Computed values

ωB97X-D3(BJ) predicts that the first-order saddle point on the gas-phase ligand-exchange pathway from SiF$_{2}$(CH$_{2}$CH$_{3}$)$_{2}$ + Zn(C$_{2}$H$_{5}$)$_{2}$ to SiF(CH$_{2}$CH$_{3}$)$_{3}$ + Zn(C$_{2}$H$_{5}$)F (via the spin-singlet route) has a Zn-F distance (forming bond) of 2.27 Å and a Zn-F Mayer bond order (forming bond) of 0.16.